Calculated properties

compound & system & functional & remark & result \\
\hline
β-Si3N4(0001) with 6.0 NH2 and 6.0 NH per nm², after adding 0.7 HF per nm² & recoil ejection of SiF(NH2) from the surface, centre-of-mass kick of 13.35 eV on SiF(NH2) along the outward normal, anchored by 2 Si-N bonds, Si 1.57 Å under the highest atom, 1.50 nm² cell, 0 K, one trajectory, fragment defined as the kicked atoms plus attached ligands, excluding any that came off & r2SCAN molecular dynamics & may be off, as the trajectory didn't conserve energy well & kinetic energy of the departing fragment along the normal (at 8.34 fs) 11.03 eV; kinetic energy of the departing fragment along the normal (at 17.97 fs) 7.33 eV; kinetic energy of the departing fragment along the normal (at 30.47 fs) 3.70 eV; kinetic energy of the departing fragment along the normal (at 49.58 fs) 1.33 eV; kinetic energy of the departing fragment along the normal (at 79.58 fs) 0.57 eV; kinetic energy of the departing fragment along the normal (at 126.02 fs) 0.27 eV \\
monolayer of MoS2, then modified (S replaced by F: 8.6 per nm²) & recoil ejection of MoF from the surface, kick along the outward normal to the group MoF as a whole with ligands that it shared with its neighbours, which has 3 Mo-S, 2 Mo-F and 2 F-Mo bonds to the surface and whose Mo lies 1.90 Å below the highest atom, 1.40 nm² cell at 0 K, one trajectory after a recoil of 10.65 eV, the departing fragment being the kicked atoms with any ligands that hung on them, less any that have broken away & r2SCAN molecular dynamics & - & kinetic energy of the departing fragment along the normal (at 140.5 fs) 1.90 eV; kinetic energy of the departing fragment along the normal (at 172.87 fs) 0.87 eV; kinetic energy of the departing fragment along the normal (at 215.37 fs) 0.81 eV; kinetic energy of the departing fragment along the normal (at 260.43 fs) 0.81 eV \\
Si0.5Ge0.5(100)-(2×1), with one H on each dimer atom, then modified (added O: 3.3 per nm²) & recoil ejection of SiO2 from the surface, kick along the outward normal to the group SiO2 as a whole with ligands that it shared with its neighbours, which has 1 Si-Ge, 1 Si-O and 2 O-Si bonds to the surface and whose Si lies 2.69 Å below the highest atom, 1.22 nm² cell at 0 K, one trajectory after a recoil of 16.15 eV, the departing fragment being the kicked atoms with any ligands that hung on them, less any that have broken away & r2SCAN molecular dynamics & - & kinetic energy of the departing fragment along the normal (at 83.02 fs) 2.37 eV; kinetic energy of the departing fragment along the normal (at 100.85 fs) 2.18 eV; kinetic energy of the departing fragment along the normal (at 123.35 fs) 1.15 eV; kinetic energy of the departing fragment along the normal (at 157.85 fs) 0.40 eV \\
a-InGaZnO4 with each replaced O exchanged for 2 F, 0.9 per nm², starting from the bare surface & recoil ejection of GaF from the surface, kick along the outward normal to the group GaF as a whole with ligands that it shared with its neighbours, which has 3 Ga-O, 1 Ga-F and 1 F-In bonds to the surface and whose Ga lies 1.48 Å below the highest atom, 1.16 nm² cell at 0 K, one trajectory after a recoil of 17.18 eV, the departing fragment being the kicked atoms with any ligands that hung on them, less any that have broken away & r2SCAN molecular dynamics & a learned potential made the glass & kinetic energy of the departing fragment along the normal (at 82.48 fs) 3.41 eV; kinetic energy of the departing fragment along the normal (at 103.62 fs) 2.32 eV; kinetic energy of the departing fragment along the normal (at 126.56 fs) 1.47 eV; kinetic energy of the departing fragment along the normal (at 158.11 fs) 1.41 eV; kinetic energy of the departing fragment along the normal (at 191.11 fs) 1.26 eV; kinetic energy of the departing fragment along the normal (at 224.11 fs) 0.76 eV \\
(0001) face of α-quartz SiO2, 9.7 geminal silanols per nm², modified by replacing OH with Cl (6.3 per nm²) & recoil ejection of SiCl2 from the surface, centre-of-mass kick of 27.9 eV on SiCl2 along the outward normal, anchored by 2 Si-O bonds, Si 3.86 Å under the highest atom, 1.44 nm² cell, 0 K, one trajectory, fragment defined as the kicked atoms plus attached ligands, excluding any that came off & r2SCAN molecular dynamics & - & kinetic energy of the departing fragment along the normal (at 66.77 fs) 7.89 eV; kinetic energy of the departing fragment along the normal (at 80.27 fs) 7.08 eV \\
(111)-oriented aluminum with 10.9 × 10¹⁴ fluorine atoms/cm² added to its bare surface & recoil ejection of AlF from the surface, centre-of-mass kick of 8.323 eV on AlF along the outward normal, anchored by 4 Al-F bonds, Al 1.55 Å under the highest atom, 0.83 nm² cell, 0 K, one trajectory, fragment defined as the kicked atoms plus attached ligands, excluding any that came off & r2SCAN molecular dynamics & - & kinetic energy of the departing fragment along the normal (at 9.01 fs) 6.57 eV; kinetic energy of the departing fragment along the normal (at 21.26 fs) 3.25 eV; kinetic energy of the departing fragment along the normal (at 36.84 fs) 1.57 eV; kinetic energy of the departing fragment along the normal (at 59.1 fs) 0.88 eV; kinetic energy of the departing fragment along the normal (at 86.66 fs) 0.64 eV; kinetic energy of the departing fragment along the normal (at 119.35 fs) 0.84 eV \\
(111)-oriented copper with 27.3 × 10¹⁴ hydrogen atoms/cm² added to its bare surface & recoil ejection of Cu from the surface, kick along the outward normal to the Cu atom, which has 9 Cu-Cu and 4 Cu-H bonds to the surface and lies 0.98 Å below the highest atom, 0.66 nm² cell at 0 K, one trajectory after a recoil of 6.027 eV, the departing fragment being the kicked atoms with any ligands that hung on them, less any that have broken away & r2SCAN molecular dynamics & may be off, as the trajectory didn't conserve energy well & kinetic energy of the departing fragment along the normal (at 104.25 fs) 1.48 eV; kinetic energy of the departing fragment along the normal (at 129.84 fs) 0.98 eV; kinetic energy of the departing fragment along the normal (at 161.63 fs) 0.81 eV; kinetic energy of the departing fragment along the normal (at 194.51 fs) 0.70 eV; kinetic energy of the departing fragment along the normal (at 229.21 fs) 0.62 eV \\
(-111) facet of monoclinic HfO2, bare before replacement of O by 2 F at 0.8 nm⁻² & recoil ejection of HfF2 from the surface, Hf at z_top − 1.23 Å (z_top = highest atom), HfF2 kicked as one unit along the outward normal with its shared ligands, bonded to the surface via 5 Hf-O and 3 F-Hf, A = 1.31 nm², T = 0 K, 21.24 eV recoil, single trajectory, fragment = kicked atoms + ligands that went with them − any that came off & r2SCAN molecular dynamics & - & kinetic energy of the departing fragment along the normal (at 13.52 fs) 18.15 eV; kinetic energy of the departing fragment along the normal (at 26.99 fs) 14.03 eV; kinetic energy of the departing fragment along the normal (at 41.92 fs) 10.67 eV; kinetic energy of the departing fragment along the normal (at 57.28 fs) 8.64 eV; kinetic energy of the departing fragment along the normal (at 76 fs) 6.40 eV; kinetic energy of the departing fragment along the normal (at 100.72 fs) 3.33 eV \\